crystal; functional; remark; insulator density [g/cm³]; gate dielectric optical permittivity ε_opt
amorphous Sr0.6Ti0.4O1.4 on GaN; r2SCAN; a learned potential made the glass; 3.907; 3.289